Computed values

formula	symmetry	system	functional	remark	work function [eV]	experimental value
copper(354) surface	Fm-3m	unreconstructed (111) vicinal	r²SCAN+rVV10 on rescaled PBEsol geometries	not checked against measurements	4.7	Cu (Fm-3m): work function = 4.47 eV